aluminum-doped β-Ga₂O₃ (C2/m) at a doping level of 9.5×10²⁰ cm⁻³ (2.5% of the gallium sites) (neutral dopants periodically arranged on C_s sites with 6-fold oxygen coordination, undoped lattice constants from r2SCAN, SOC omitted) was studied in HSE06 on r2SCAN geometries (remark: not checked against measurements; another form is close in energy, and other methods may prefer it), where its band velocity relative to the undoped band's (corrected for the array's band folding, conduction band, at the level that one electron per dopant would reach) equals 0.99, its spectral weight kept by the unfolded band (conduction band, at the level that one electron per dopant would reach) equals 100 %, its share of the band on Al (conduction band, at the level that one electron per dopant would reach) equals 0.4 % and its share of the band on the replaced atom before doping (conduction band, at the level that one electron per dopant would reach) equals 1.3 %.